an extra S atom in amorphous Ti35Al15N50, in one cell, at the most stable site, with nearby atoms Ti 2.32, Ti 2.43, Ti 2.52, Ti 2.55 Å away | DFT (r2SCAN) (remark: a most stable site has a host atom moved to another place, and a lower one may have been missed; a learned potential made the glass) | Bader effective charge of S: -1.19 e | rough estimate of the partial volume of sulfur: 8.6 Å^3 | change in net moment of the cell on inserting sulfur: 1.27 μB | maximum host-atom displacement d_max (found for nitrogen): 2.94 angstrom